When gaseous SiBrI3 is calculated with ωB97X-D3(BJ), the μ_tot is 0.36 D.
We ran ωB97X-D3(BJ) on gaseous Ta(CH3CH(CH3)O)(N(CH3)2)4 and found that its μ_tot is 0.96 D.
When gaseous Ru(NH2NH)(CH3)(CO)2 is calculated with ωB97X-D3(BJ), the μ_tot is 4.00 D.
We ran ωB97X-D3(BJ) on gaseous In(CH3CH2O)F2 and found that its μ_tot is 3.06 D.
We ran ωB97X-D3(BJ) on gaseous TaH3(CH3)Cp and found that its μ_tot is 3.65 D.
When gaseous ZrH(vinyl)3 (name: hydridotrivinylzirconium) is calculated with ωB97M-V without VV10//ωB97X-D3(BJ), the μ_tot is 0.16 D.
We ran ωB97X-D3(BJ) on gaseous Ni(Me-amd)2 (Me-amd: N,N'-dimethylacetamidinate) and found that its μ_tot is 0.03 D.
We ran rev-vdW-DF2 on gaseous Cd2Br4, the dimer of CdBr2 (from the crystalline phase in R-3m with Z_prim = 1) and found that its total dipole moment μ_tot is 0.00 D and its minimum harmonic wave number is 12 cm⁻¹.
When gaseous Zn2C16H28, the dimer of Zn(C4H7)2 (C4H7 has SMILES [CH-]=C(C)C) (of the crystal in space group P21, Z = 16 (primitive cell)) is calculated with rev-vdW-DF2, the total dipole moment μ_tot is 0.32 D.
When gaseous Pb(C12H28NP2Te2)2 (C12H28NP2Te2 has SMILES CC(C)P(=[Te])(N=P([Te-])(C(C)C)C(C)C)C(C)C) (from the crystal with space group C2/c, 4 formula units per primitive cell) is calculated with rev-vdW-DF2, the total dipole moment μ_tot is 2.29 D and the mean Pb–Te bond distance is 3.075 Å.
We ran ωB97X-D3(BJ) on gaseous Hf(N(CH3)2)2(C2H5)Cp and found that its μ_tot is 1.32 D.
When gaseous Dy(bipy)(hfac)3 (from the P21/c polymorph, 8 formula units per primitive cell, treated with an ordered model of its disorder) is calculated with rev-vdW-DF2, the total dipole moment μ_tot is 10.58 D, the mean Dy–O bond distance is 2.323 Å and the mean Dy–N bond distance is 2.519 Å.
We ran ωB97X-D3(BJ) on gaseous Ta(CH3CH2O)(CH3)3Cl and found that its μ_tot is 4.62 D.
We ran rev-vdW-DF2 on gaseous Nb(C5H15N2Si)2(NtBu)(NMe2) (C5H15N2Si has SMILES CN(C)[N-][Si](C)(C)C) (from the crystal with space group P21/c, 4 formula units per primitive cell, hypothetical packing copied from the Ta analogue) and found that its total dipole moment μ_tot is 3.02 D and its mean Nb–N bond distance is 2.108 Å.
We ran ωB97M-V without VV10//ωB97X-D3(BJ) on gaseous YCp2Br (name: bromobis(cyclopentadienyl)yttrium) and found that its μ_tot is 3.81 D.
When gaseous SbCl3(py) (name: trichloro(pyridine)antimony) is calculated with ωB97M-V without VV10//ωB97X-D3(BJ), the μ_tot is 7.79 D.
We ran ωB97X-D3(BJ) on gaseous Nb(CH3)(CO)4 and found that its μ_tot is 3.15 D.
We ran ωB97M-V without VV10//ωB97X-D3(BJ) on gaseous Nb(O)Et3 (name: triethyloxoniobium) and found that its μ_tot is 3.09 D.
When gaseous TeMe(OSiMe3) (name: methyl(trimethylsiloxo)tellurium) is calculated with ωB97M-V without VV10//ωB97X-D3(BJ), the μ_tot is 1.40 D.